formula & system & theory & remark & result \\
\hline
hydroxyl-terminated α-Al2O3(0001) at a bridging OH coverage of 15.3 nm⁻² & surface O atom (bonded to H and Al, and to Al of the adsorbate; donating 2 H bonds to O; 0.2 Å above the adsorbate-free surface's top heavy atom) beside the adsorbed product of the step O-H* + O-AlMe(OiPr)* → (O)2Al(OiPr)* + CH4 (earlier: AlMe2(OiPr) monomer binds at O-H and loses Me as CH4), coverage 0.73 per nm² & PBEsol ΔSCF on r²SCAN+rVV10 geometries & its lab check passed, but had no case like this; the product may have lower forms & O 1s core ionization energy (relative to the vacuum level of the surface with no adsorbate, calibrated using one experimental peak) 536.29 eV; ΔEB(O 1s) relative to the substrate line 1.95 eV \\
am-SiO2 with a surface OH concentration of 4.1 per nm² & O atom (in a molecule with no bond to the surface; bonded to C; accepting 2 H bonds from O) of intact adsorbed MeCHO, coverage 0.69 per nm² & PBEsol ΔSCF on r²SCAN+rVV10 geometries & its lab check passed, but had no case like this; one small patch, and a learned potential made the glass; the surface is metastable, as it has a lower form; at best metastable, as a reacted form is lower; less sure, as electrons probably drifted into a level that the hole pulls down & O 1s core ionization energy (relative to the vacuum level of the surface with no adsorbate, calibrated using one experimental peak) 539.09 eV; ΔEB(O 1s) relative to the substrate line 0.93 eV \\
hydroxylated m-ZrO2(-111) at a bridging OH coverage of 4.5 nm⁻² & surface O atom (bonded to 2 Zr; accepting an H bond from N; 0.4 Å below the adsorbate-free surface's top heavy atom) beside reacted HfCp(NMe2)3 (turned into C11H24HfN3 (with H from the slab, on O)), coverage 0.75 per nm² & HSE06 ΔSCF on r²SCAN+rVV10 geometries & its lab check passed, but had no case like this; other products may be lower & O 1s core ionization energy (relative to the vacuum level of the surface with no adsorbate, calibrated using one experimental peak) 533.58 eV; ΔEB(O 1s) relative to the substrate line -1.05 eV \\
AlN(10-10) with 1 ML of NH2 on Al and 1 ML of H on N (1 ML = one per top-layer atom of that element) & O atom (in C4H10AlO; bonded to C and Al; accepting 2 H bonds from N) of the adsorbed product of the step N-H* + AlMe2(OiPr) → N-AlMe(OiPr)* + CH4, coverage 1.08 per nm² & PBEsol ΔSCF on r²SCAN+rVV10 geometries & its lab check passed, but had no case like this; the product may have lower forms & O 1s core ionization energy (relative to the vacuum level of the surface with no adsorbate, calibrated using one experimental peak) 535.38 eV \\
bare Rh(111) & O atom (bonded to O, and to Rh of the surface) of intact adsorbed O2, coverage 1.01 per nm² & PBEsol ΔSCF on r²SCAN+rVV10 geometries & - & binding energy Eb of the oxygen 1s level with respect to the Fermi energy after calibration to one experimental line 530.70 eV \\
TiN(001)/a-HfO2/TiN(001) MIM structure with 5.2 added oxygen atoms per nm² & O atom (bonded to 3 Hf at 1.98 to 2.31 Å; 4.9 Å from the defect's centre; 4.4 Å into the amorphous HfO2 from the electrode's outer plane) at an O vacancy (4.2 Å into the amorphous HfO2 from the electrode's outer plane) in a stack & LAK ΔSCF on r²SCAN geometries & atoms' shifts narrowly missed their lab check; one small model of the interface; the stack has a lower, rebuilt form; includes a wider rearrangement of the stack; the oxide's binding energies are probably too high & binding energy of the oxygen 1s core level from the Fermi energy, calibrated using one experimental line 530.60 eV \\
clean Cu(111) & O atom (in CO; bonded to C) of reacted tricarbonyl(1,3-cyclohexadiene)ruthenium (split into C8H8O2Ru (on Cu) and CO (on Cu)), coverage 1.14 per nm² & r²SCAN ΔSCF on r²SCAN+rVV10 geometries & its lab check passed, but had no case like this; other products may be lower & binding energy Eb of the oxygen 1s level with respect to the Fermi energy after calibration to one experimental line 531.39 eV \\
amorphous Al2O3 on amorphous InGaZnO4 & mean line of the regular O atoms inside the amorphous Al2O3 in a stack & PBEsol ΔSCF on HSE06 geometries & one small model of the interface; the band offset between the layers probably has the wrong sign & energy of the O 1s core level below the valence band maximum (VBM) of amorphous InGaZnO4, calibrated to a single measured line 529.45 eV \\
amorphous HfO2 between Ru(0001) electrodes & O atom (bonded to 3 Hf at 2.11 to 2.25 Å and 2 Ru at 2.22 to 2.42 Å; 1.9 Å into the amorphous HfO2 from the electrode's outer plane) in a stack & PBEsol ΔSCF on r²SCAN geometries & atoms' shifts narrowly missed their lab check; one small model of the interface; the stack has a lower, rebuilt form; the oxide's binding energies are probably too high & binding energy of the oxygen 1s core level from the Fermi energy, calibrated using one experimental line 531.04 eV \\
am-InGaZnO4 with a surface OH concentration of 6.9 per nm² & surface O atom (bonded to H and Ga, and to Sn of the adsorbate; 0.8 Å below the adsorbate-free surface's top heavy atom) beside reacted Sn(NMe2)4 (turned into C8H25N4Sn (with H from the slab, on Ga and O)), coverage 0.86 per nm² & HSE06 ΔSCF on r²SCAN+rVV10 geometries & its lab check passed, but had no case like this; one small patch, and a learned potential made the glass; the surface is metastable, as it has a lower form; other products may be lower & O 1s core ionization energy (relative to the vacuum level of the surface with no adsorbate, calibrated using one experimental peak) 537.04 eV; ΔEB(O 1s) relative to the substrate line 2.50 eV \\
bare anatase TiO2(001) & surface O atom (bonded to 2 Ti; level with the surface's top heavy atom; one of 9 alike) & PBEsol ΔSCF on r²SCAN+rVV10 geometries & the real surface's full reconstruction is left out & O 1s core-electron binding energy (CEBE) relative to vacuum after calibration to a single measured line 534.65 eV; ΔEB(O 1s) relative to the substrate line -0.59 eV \\
bare RuAl(110) & O atom (bonded to H and Si, and to Ru of the surface) of intact adsorbed SiMe3(OH), coverage 1.00 per nm² & PBEsol ΔSCF on r²SCAN+rVV10 geometries & its lab check passed, but had no case like this & binding energy Eb of the oxygen 1s level with respect to the Fermi energy after calibration to one experimental line 532.67 eV \\